First-principles data

| crystal | symmetry | system | functional | remark | bulk modulus K [GPa] |
|---|---|---|---|---|---|
| RbNa2P | R3m | - | DFT-PBEsol | - | 16 |
| LiSc4Ir2 | R-3m | - | PET-OMat-S (machine-learned potential) | - | 95 |
| Zr2ZnN | Cmcm | - | DFT (r2SCAN) | - | 149 |
| CrV3 | P4/nmm | - | DFT-PBEsol | - | 216 |
| TiFeCoSi | P4222 | - | SevenNet-0 (machine-learned potential) | - | 199 |
| GaIn3AlN5 | R3m | - | DFT-PBEsol | - | 152 |
| TaNb5P6 | Amm2 | - | PET-OMat-S (machine-learned potential) | - | 188 |
| CaP2GeO6 | R-3 | - | DFT-PBEsol | doubtful: the cell's symmetry or starting geometry may have kept it from a lower structure | 68 |
| H4GeNBr3 | R3 | - | rev-vdW-DF2 | doubtful: it relaxed to a cell whose proportions differ from the given one's by over 8% | 11 |
| SrPdPb3 | I4mm | on the lattice of SrPdSn3 | DFT (r2SCAN) | - | 85 |
| Ca2LaPt2PdCd3 | Amm2 | - | DFT (r2SCAN) | - | 76 |
| Ge7Si2C3 | Cm | - | MACE-MPA-0 (machine-learned potential) | - | 135 |
| BeNi2Si | P4/mmm | - | HSE12s | - | 203 |
| LuSc5Se4O4 | P-1 | - | MACE-MPA-0 (machine-learned potential) | - | 63 |
| W3Sn | Pm-3n | - | hybrid DFT (HSE06) | - | 269 |
| SiBr3 | R-3 | on the lattice of SiI3 | HSE06+D3 | - | 1 |